Calculated properties

With PBE, we obtain for cubic perovskite CaMoO₃ (space group Pm3̄m) (at p = 12 GPa) a density of states within about 0.2 eV of the Fermi level of 0.339 states/eV per atom.

Calculations on barium silicide (BaSi₂) (space group P6/mmm) with PW91+SOC yield a density of states within about 0.2 eV of the Fermi level of 0.591 states/eV per atom.

With MACE-MPA-0+D3(BJ) (machine-learned potential), we obtain for CdHgTe2 (space group Pmn21) a lowest optical phonon at the zone centre (negative if imaginary) of 18.53 cm⁻¹.

With PET-MAD-S 1.6+D3(BJ) (machine-learned potential), we obtain for ferroelectric lithium metatantalate ([112̄0] axis strained uniaxially by +1.5%) (remark: without LO-TO splitting) a highest zone-center phonon frequency of 910 cm-1.